First-principles data

rev-vdW-DF2 run on (111)-oriented NiSi surface [Pnma, orthorhombic], outer planes as cut: Ni/Si/Ni/Si at depths of 0.0/0.7/1.0/1.1 Å, axes: 5.2 × 3.4 × 5.6 Å (remark: not checked against measurements) finished: electron work function = 4.9 eV [experiment: NiSi (Pnma): work function = 4.84 eV (approximate value)]
r2SCAN+rVV10 on rescaled PBEsol geometries run on (210)-oriented RuAl surface [Pm-3m, cubic], unreconstructed, vicinal to (110), second most stable step-edge termination (PBEsol, mid-range chemical potentials), lowest-coordinated atom 8-fold Ru, deficit of 0.5 Al atoms per period relative to bulk plus terraces (remark: not checked against measurements; run without spin, though a magnetic state lies lower) finished: electron work function = 4.5 eV
DFT-PBEsol run on WSi2, (3 2 -1) face, C11b structure, unreconstructed, vicinal to (110), third lowest-energy edge termination in PBEsol at midway chemical potentials, whose least coordinated atom is W with 5 neighbours, with 1 fewer Si atom per period than the crystal and its terraces would have (remark: not checked against measurements) finished: electron work function = 4.1 eV
rev-vdW-DF2 run on VSi2 [P6222], (10-11) surface, outer planes as cut: Si/VSi/V/VSi at depths of 0.0/0.5/1.1/1.7 Å (remark: not checked against measurements) finished: electron work function = 4.8 eV [experiment: VSi2 (P6222): work function = 3.2 eV (298 K)]